Calculated properties

formula  space group  system  method  remark  result
HfZr$_2$NbO$_8$  P-4m2, No. 115  (110) in-plane biaxial strain of -3%, no out-of-plane cell relaxation  PBEsol  -  mean nearest-neighbor separation 2.060 Å; shortest Zr–neighbor distance in the first coordination shell 2.069 Å; first-shell Zr bond distance (max.) 2.071 Å
Ru$_3$NiCuAl$_3$  Amm2, No. 38  (001) in-plane biaxial strain of +1%, no out-of-plane cell relaxation  PBE  -  mean nearest-neighbor separation 2.564 Å; shortest Ru–neighbor distance in the first coordination shell 2.575 Å; first-shell Ru bond distance (max.) 3.048 Å
Mn2SSe  P3m1  +1.6% biaxial strain in the (10-10) plane, other dimensions held  PBEsol  not the ground state  mean nearest-neighbor separation 2.452 Å; shortest Mn–neighbor distance in the first coordination shell 2.420 Å; first-shell Mn bond distance (max.) 2.568 Å
Ga6Se5S  -  sheet  PBEsol  -  mean nearest-neighbor separation 2.412 Å; thickness between the outermost atoms 4.819 Å; a 6.427 Å; average distance from the Ga site to its 4 nearest neighbors 2.436 Å
Fe$_2$PtPdNi$_8$  P2/m, No. 10  (001) in-plane biaxial strain of +3%, no out-of-plane cell relaxation  PBE  -  mean nearest-neighbor separation 2.543 Å; shortest Ni–neighbor distance in the first coordination shell 2.523 Å; first-shell Ni bond distance (max.) 2.774 Å
CsCaI$_2$Br  Pmmm, No. 47  (001) in-plane biaxial strain of +2%, no out-of-plane cell relaxation  PBEsol  -  mean nearest-neighbor separation 3.215 Å; shortest Br–neighbor distance in the first coordination shell 2.829 Å; first-shell Br bond distance (max.) 2.829 Å
SrAu$_2$  P6/mmm, No. 191  (0001) in-plane biaxial strain of -1.5%, no out-of-plane cell relaxation  PBE  -  mean nearest-neighbor separation 2.941 Å; shortest Au–neighbor distance in the first coordination shell 2.729 Å; first-shell Au bond distance (max.) 2.729 Å
Sn2Si3C4Ge  R3m  +1% biaxial strain in the (0001) plane, other dimensions held  PBEsol  -  mean nearest-neighbor separation 2.002 Å; shortest Ge–neighbor distance in the first coordination shell 2.271 Å; first-shell Ge bond distance (max.) 2.271 Å
Cs2SnI6  Fm-3m  +2% uniaxial strain along [001], other dimensions held  PBEsol  -  mean nearest-neighbor separation 3.143 Å; shortest Sn–neighbor distance in the first coordination shell 2.873 Å; first-shell Sn bond distance (max.) 2.880 Å
PbSi$_3$Ge$_4$  P3m1, No. 156  (0001) in-plane biaxial strain of -4.5%, no out-of-plane cell relaxation  PBEsol  -  mean nearest-neighbor separation 2.376 Å; shortest Ge–neighbor distance in the first coordination shell 2.334 Å; first-shell Ge bond distance (max.) 2.661 Å
GaAl5P3As3  Cm  on the lattice of InAl5P3As3  PBE  -  mean nearest-neighbor separation 2.440 Å; average distance from the Ga site to its 4 nearest neighbors 2.483 Å
Ba$_2$LaTaO$_6$  R-3, No. 148  (0001) in-plane biaxial strain of +4.5%, no out-of-plane cell relaxation  PBE  -  mean nearest-neighbor separation 2.266 Å; shortest Ta–neighbor distance in the first coordination shell 2.052 Å; first-shell Ta bond distance (max.) 2.052 Å
Be2ZnF6  C222  +2.4% biaxial strain in the (001) plane, other dimensions held  r2SCAN  -  mean nearest-neighbor separation 1.596 Å; shortest Be–neighbor distance in the first coordination shell 1.554 Å; first-shell Be bond distance (max.) 1.567 Å
Mn$_2$TeSe  R-3m, No. 166  [11-20], [0001] shear strain component = +1.5%  PBEsol  -  mean nearest-neighbor separation 2.665 Å; shortest Se–neighbor distance in the first coordination shell 2.614 Å; first-shell Se bond distance (max.) 2.646 Å
Ge$_5$SiN$_8$  R-3m, No. 166  (0001) in-plane biaxial strain of +3%, no out-of-plane cell relaxation  PBEsol  -  mean nearest-neighbor separation 1.945 Å; shortest Ge–neighbor distance in the first coordination shell 1.883 Å; first-shell Ge bond distance (max.) 2.021 Å
Hf3Zr2N5  I4/mmm  +4.5% shear strain between [100] and [001]  PBEsol  -  mean nearest-neighbor separation 2.240 Å; shortest Hf–neighbor distance in the first coordination shell 2.228 Å; first-shell Hf bond distance (max.) 2.258 Å